Crystal, Space group, System, Functional, Strain energy Es [meV/atom], Average of the two in-plane principal stresses (tension taken as positive) [GPa]
CdGaAsS, R3m, -1% biaxial strain in the (0001) plane, GGA-PBEsol, 2.478, -1.310